Calculated properties

r²SCAN+rVV10 run on free-standing (0001) film of 4 cation layers cut from layered hexagonal (P63/mmc) ZnO, clean slab, indexed to a 3.4 × 3.4 × 4.4 Å bulk cell (remark: not checked against measurements) finished: eff. coordination no., cation layer 1 from the surface, avg. of both faces = 3.7, eff. coordination no., cation layer 2 from the surface, avg. of both faces = 4.4